Calculated properties

monoclinic BiO2(11-1)/tetragonal HgCdTe2(001) [zincblende (100)] by r2SCAN+rVV10 => work of separation 0.460 J/m², shortest distance across 2.00 Å, interface dipole 0.168 eV
hexagonal BN(0001)/orthorhombic Ba5Sb4(100) by r2SCAN+rVV10 => work of separation 0.241 J/m², shortest distance across 3.53 Å, interface dipole -0.618 eV